Computed values

DFT (LDA) run on ZrSSe on ZrSe2 with the S plane at the interface (S-Zr-Se upward), AbC AbC stacking, atomic planes listed from the bottom, A/B/C for anions, layers strained to share one in-plane unit cell (remark: not checked against measurements; rough, as the gap is nearly or fully closed) finished: vertical separation between the closest atomic planes of neighboring layers = 2.798 Å, dipole potential step (upper vacuum relative to lower vacuum) = -43.7 mV, interlayer shear frequency ω_S in the rigid-layer model = 19.3 1/cm, interlayer breathing frequency ω_LB in the rigid-layer model = 39.4 1/cm
optB86b-vdW run on a parallel bilayer of MgBr2 on ZrSe2 in AbC AbC stacking, sites lettered from the bottom, anions in capitals, strained to a common lattice (remark: not checked against measurements; sensitive to the choice of valence shells) finished: vertical separation between the closest atomic planes of neighboring layers = 3.162 Å
optB86b-vdW run on bilayer of GaSe-type GaInSe2 (Se-Ga-In-Se from the bottom) on ZrSe2 in AbC AbbA stacking, atomic planes listed from the bottom, A/B/C for anions, layers strained to share one in-plane unit cell (remark: not checked against measurements; sensitive to the choice of valence shells) finished: vertical separation between the closest atomic planes of neighboring layers = 3.022 Å
DFT (LDA) run on bilayer of α-In2Se3-type Ga2Te3 (fourfold side up) on α-In2Se3-type Ga2Te3 (fourfold side down) in AbBcA AcBbA stacking, stacking order: bottom → top, anions: uppercase (remark: not checked against measurements; rough, as the gap is nearly or fully closed; a layer's own planes slip at some shifts, so it may keep its form only by symmetry) finished: vertical separation between the closest atomic planes of neighboring layers = 3.940 Å